Formula, System, Method, Remark, Result
*BHCl2 → *BCl2 + *H over Mo(321), -, optB88-vdW//rev-vdW-DF2, the same calculation in rev-vdW-DF2 missed its lab check; a reactant or product has no intact minimum, "activation energy (Ea) relative to the adsorbed reactant state 0.58 eV; Ea,app (from the gas-phase reactant) -1.83 eV"
the reaction RuH(PF2)2* → RuH(PF2)* + PF2* on Ru(0001), -, RPBE//rev-vdW-DF2, an earlier saddle may be higher, activation energy (Ea) relative to the adsorbed reactant state 0.41 eV
"Al–F bond cleavage in adsorbed AlF on Rh(211), leaving Al* and F*", -, RPBE//rev-vdW-DF2, -, "activation energy (Ea) relative to the adsorbed reactant state 1.79 eV; Ea,app (from the gas-phase reactant) -1.61 eV"
the reaction Si(CH3)(N(C(CH3)(NCH3))(CH3))* → Me-amd* + SiCH3* on Ir(111), "Me-amd: N,N'-dimethylacetamidinate", rev-vdW-DF2, this method missed its lab check, activation energy (Ea) relative to the adsorbed reactant state 0.21 eV